Computed values

trigonal TlCaSbCl₆ in P312, no. 149, in the CsCaSbCl₆ lattice; B3PW91; calculated smallest direct gap: 4.634 eV